DFT results

We ran r²SCAN on a Mg_La^{×} center in tetragonal Ca2Mg3La (P4/mmm, tetragonal) (72-atom supercell, referenced to the pure elements) and found that its E_f is 0.38 eV.
When the (100) surface plane of tetragonal IrNi (I4_1/amd, tetragonal) (7.3 Å thin film) is calculated with r²SCAN, the D(E) averaged from about 0.2 eV below to about 0.2 eV above E_F is 1.403 states/eV per atom.
We ran r2SCAN+D3(BJ)-ATM on a neutral Ga-on-Y antisite in Y4PdGa12 (Im-3m) (34-atom cell) and found that its D(E) averaged from about 0.4 eV below to about 0.4 eV above E_F is 0.285 states/eV per atom.
When a Si_In center (site 3 of 3) in triclinic ordered In0.75Ga0.25Se (P-1, triclinic) (1/12 substitution) is calculated with vdW-DF-C09 (remark: doubtful: it includes the strain energy of another functional's geometry), the substitution energy is 1.35 eV.
We ran PET-OMat-S (machine-learned potential) on a Pt_Fe^{×} center in cubic Sc2FePt (Fm-3m, cubic) (32-atom supercell, referenced to the pure elements) and found that its E_f is -2.27 eV.
We ran r²SCAN on monoclinic Ge5Si4C (Cm, monoclinic) and found that its D(E) averaged from about 0.4 eV below to about 0.4 eV above E_F is 0.059 states/eV per atom.
When ZrSn4S7Se3 (P3m1) is calculated with r2SCAN0, the calculated largest eigenvalue gap in the neighborhood of the Fermi level is 2.171 eV and the calculated E_gap (HOMO-LUMO) is 2.171 eV.
We ran MACE-MPA-0 (machine-learned potential) on Rh substituting for Co in TiCo4Pt (F-43m) (1 in 16) and found that its substitution energy is 0.17 eV.